- trigonal Cu₁₄BaO₈ (space group P3₁21): r2SCAN+U formation energy per atom -0.76 eV/atom
- trigonal Cu₂YGdO₄ (space group P-3m1), temperature: 300: Boltzmann equation in r2SCAN mean relative phonon linewidth at 300 K (BTE, r2SCAN) 2.18 %, fraction of the phonon thermal conductivity carried by interband tunneling at 300 K (r2SCAN BTE) 1.13 %
- rhombohedral Cu₃LiGe₂O₆ (space group R-3c): r2SCAN meta-GGA crystallographic density D_x 5.86 g/cm^3, decomposition energy ΔE_d (compound minus competing phases) -27 meV per atom, cohesive energy 4.61 eV/atom
- monoclinic ordered Hf₀.₂₅Zr₁.₇₅O₃S (space group P2₁): r2SCAN meta-GGA crystallographic density D_x 6.25 g/cm^3, decomposition energy ΔE_d (compound minus competing phases) 36 meV per atom, cohesive energy 7.08 eV/atom
- cubic AuAg₄Ca (space group F-43m): r2SCAN meta-GGA V/N 19.7 A^3/atom
- Sb4TeS5 (space group Pmc21): r2SCAN+D4 V/N 27.2 A^3/atom
- Tl2In2Ga2Te9 (space group P-4): r2SCAN+rVV10 net spin moment 0.00 μB/atom
- hexagonal Mo₂MgN₃ (space group P6₃/mmc), spin-orbit: if heavy: phonons alone in r2SCAN, at 300 K intrinsic (phonon-limited) resistivity ρ_e-ph at T = 300 K (r²SCAN plus SOC correction, if any) 28.44 μΩ·cm, electron λ_mfp (300 K, r2SCAN, any SOC correction applied) 6.7 nm
- rhombohedral MnNaTe₂ (space group R-3m): r2SCAN meta-GGA incompressibility 35 GPa
- orthorhombic Mo₂HfO₅ (space group Cmcm): r2SCAN+U crystallographic density D_x 6.85 g/cm^3, decomposition energy ΔE_d (compound minus competing phases) 121 meV per atom
- Na2GeS3 (space group P21/c): r2SCAN meta-GGA conduction-band density of states effective mass 0.67 m_0, hole DOS mass 1.29 m_0, smallest vertical gap to the next band up among states near the conduction band edge 0.07 eV, electron effective mass in the lightest direction 0.67 m_0, electron effective mass in the heaviest direction 0.86 m_0, splitting between the spin-up and spin-down conduction band minima 0.00 eV
- monoclinic Ga₂Ba₆O (space group P2₁/c): Meep, on r2SCAN polarization extinction ratio (PER) of the wire grid at 193 nm 2.1 dB, wire-grid transmission for the passed polarisation at 193 nm 15 %
- orthorhombic PdCa (space group Cmcm), spin-orbit: if heavy: r2SCAN meta-GGA phonon-limited resistivity at 300 K along the most conductive direction (r2SCAN, with any spin-orbit correction) 10.52 μΩ·cm, resistivity anisotropy ρ_max/ρ_min (r2SCAN, with any spin-orbit correction) 2.33, r2SCAN Ziman electron-phonon resistivity at 77 K, SOC-corrected where applicable 3.07 μΩ·cm, temperature coefficient of the phonon-limited resistivity at 300 K (r2SCAN, with any spin-orbit correction) 0.349 % per K, electron transport relaxation time τ_tr at 300 K (Drude model, r2SCAN, incl. any SOC correction) 33.5 fs, bare plasma frequency from the r2SCAN functional, after any correction for spin-orbit effects 3.06 eV
- Rh3Sn2Bi (space group P6/mmm), (20-23) surface: r2SCAN meta-GGA surface formation energy 1.32 J/m²
- monoclinic PtNaSeS (space group C2/m): r2SCAN+rVV10 formation energy per atom -0.72 eV/atom
- cubic Nb₂TaTi (space group Fm-3m): r2SCAN meta-GGA maximum magnetic moment on an individual atom 0.70 μB, spontaneous magnetization 0.20 T, abs(P(E_F)) 0.00 %, energetic preference for ferromagnetism over the lowest-lying alternative ordering 14 meV per magnetic atom